Calculated properties

formula; space group; case; functional; result
Sn2Zn4Co4SiGe; Imm2; -; vdW-DF-cx; DOS within ~0.4 eV of EF 0.596 states/eV per atom
La3InGe (lanthanum indium germanide); Fmmm; -; LDA; DOS within ~0.4 eV of EF 0.907 states/eV per atom
BaLaTi2O6; P4/mmm; neutral N interstitial, 30-atom cell; MVS; DOS within ~0.4 eV of EF 0.241 states/eV per atom
La-Co-Ir compound LaCoIr; Imma; -; HSE06; "DOS within ~0.4 eV of EF 0.540 states/eV per atom; highest phonon frequency at q = 0 for the cell used in the calculation 217.0 1/cm"
TaZr5C2N4; P-6m2; neutral Ta monovacancy, calculated in a cell of 48 atoms; r2SCAN; DOS within ~0.4 eV of EF 0.246 states/eV per atom
Ba-Ag-Zn compound BaAg10Zn2; P-1; neutral antisite Zn on the Ag sublattice (site 1 of 6), calculated in a cell of 26 atoms; r2SCAN; DOS within ~0.4 eV of EF 0.313 states/eV per atom
D019 Ir3Mo; -; Zn-on-Ir substitution, sublattice concentration 1/18; LDA; DOS within ~0.4 eV of EF 0.664 states/eV per atom
antiperovskite InSc3N; Pm-3m; -; HSE06; DOS within ~0.4 eV of EF 0.392 states/eV per atom